compound & case & functional & remark & Si-C distance at the transition state (a bond that the reaction forms) [Å] & O-C distance at the transition state (a bond that the reaction forms) [Å] & scissile Si–O bond length in the transition structure [angstrom] \\
\hline
a-SiO2 with a surface fluorine concentration of 4.1 at./nm² & etch step (*O)3SiF + CF2(g) → (*O)2SiF-CF2-*O (CF2 inserting into the Si-O back bond), initial bond lengths at the reacting Si: Si–F 1.56, Si–O 1.61, 1.62 and 1.64 Å, cleaved bond 1.62 Å, 1.45 nm² supercell & r²SCAN+rVV10 & one patch of a glass that a learned potential made; one site of one small amorphous model; the surface is metastable, as it has a lower form & 1.96 & 2.00 & 1.81 \\